Task: estimate the PET-OMAD-S (machine-learned potential) result for V₄MoC₄ (I4/m).
Answer: minimum optical phonon frequency ω_min at the Γ point (imaginary modes negative) 134.1 cm-1